Calculated properties

| compound | space group | case | theory | remark | result |
|---|---|---|---|---|---|
| C<sub>10</sub>H<sub>8</sub>Br<sub>2</sub>Fe | P2<sub>1</sub> | pressure: 4 GPa | SCAN+rVV10 | - | calculated smallest direct gap 3.248 eV |
| FePt<sub>2</sub>Ni<sub>8</sub> | C2/m | - | SevenNet-0 (machine-learned potential) | - | bulk modulus 230 GPa |
| Mo<sub>2</sub>Ti<sub>2</sub>S<sub>3</sub>Te<sub>5</sub> | P3m1 | - | r²SCAN | doubtful: it includes the strain energy of another functional's geometry | energy of formation -0.68 eV/atom |
| Sc4AsTe4 | C2/m | - | TPSS | - | density of states within about 0.2 eV of the Fermi level 0.333 states/eV per atom |
| hexagonal PdTe | - | under +0.75% shear between [1-100] and [0001] | WC | - | density of states within about 0.2 eV of the Fermi level 0.492 states/eV per atom; mean Fermi velocity 5.840 10⁵ m/s |
| Li2InBiBr6 | R-3 | - | r²SCAN | - | volume 33.3 Å³/atom |
| ErNiAs | F-43m | - | PET-OMat-S (machine-learned potential) | - | longitudinal speed of sound in a polycrystal 4.685 km/s; transverse speed of sound in a polycrystal 2.668 km/s; elastic Debye temperature 334.1 K |
| CaRuN<sub>3</sub> | Cmcm | fixed CaFeN<sub>3</sub> cell | LDA | - | density of states within about 0.2 eV of the Fermi level 0.449 states/eV per atom |
| In<sub>3</sub>Te<sub>4</sub> | R-3m | under +2.25% shear between [11-20] and [0001] | HSE06+D3(BJ) | - | density of states within about 0.2 eV of the Fermi level 0.184 states/eV per atom; energy relative to the unstrained cell 0.929 meV/atom; shear stress 0.449 GPa |
| ZrTaRu<sub>2</sub> | P4/mmm | - | LDA | - | volume 15.8 Å³/atom |
| CoAuCu<sub>3</sub>In | P3m1 | - | PBEsol | - | net moment 0.22 μB/atom |
| CsKH<sub>2</sub>I<sub>4</sub> | I422 | - | PET-MAD-S 1.6 (machine-learned potential) | without LO-TO splitting | top optical phonon 842 cm-1 |
| Cs2PbZn2S4 | C2/m | - | HSE06 | - | energy of formation -0.97 eV/atom |
| Pt<sub>2</sub>Al | P6<sub>3</sub>/mmc | - | PET-OMat-S (machine-learned potential) | - | lowest optical phonon at the zone centre (negative if imaginary) 68.79 cm⁻¹ |
| C<sub>2</sub>HCl<sub>5</sub> | Pnma | pressure: 1.5 GPa | r2SCAN+D3(BJ) | - | lattice constant a 10.10 Å; lattice constant b 10.16 Å; lattice constant c 5.936 Å; density 2.207 g/cm³; mean distance to the nearest neighbour 1.568 Å |
| UCoP<sub>2</sub> | P4/nmm | - | HSE06 | - | density of states within about 0.2 eV of the Fermi level 0.379 states/eV per atom; spin polarisation near the Fermi level -5.52 %; largest spin moment on one atom 1.808 μB |
| Zr<sub>2</sub>Ti<sub>2</sub>Cr<sub>3</sub>N<sub>7</sub> | R3m | - | r²SCAN | - | volume 10.0 Å³/atom |
| CuNiPt<sub>6</sub> | I4/mmm | - | v2-sregTM | - | density of states within about 0.2 eV of the Fermi level 1.478 states/eV per atom |
| Ti<sub>6</sub>Ga<sub>2</sub>O | Fm-3m | - | HSE06 | - | bulk modulus 151 GPa |
| Mn<sub>2</sub>Fe<sub>3</sub>Ni<sub>5</sub> | P4/mmm | - | MEAM (force field) | - | shear modulus (Hill average) 67.41 GPa; Young's modulus (Hill average) 178.8 GPa; elastic constant C11 312.4 GPa; elastic constant C12 82.62 GPa; elastic constant C13 115.7 GPa; elastic constant C33 291.0 GPa |
| Sc<sub>3</sub>FeSn | Pm-3m | - | r²SCAN | - | energy of formation -0.10 eV/atom |
| Sc6PtTe2 | P-62m | - | PET-OMAD-S (machine-learned potential) | - | bulk modulus 78 GPa |
| Na<sub>2</sub>VS<sub>2</sub>F | C2/m | under +2.25% shear between [010] and [100] | PBEsol | - | density of states within about 0.4 eV of the Fermi level 0.436 states/eV per atom; energy relative to the unstrained cell 0.930 meV/atom; shear stress 0.847 GPa |
| Pt<sub>4</sub>CoAl<sub>5</sub> | P4/mmm | - | BLYP | - | calculated band gap 0.00 eV |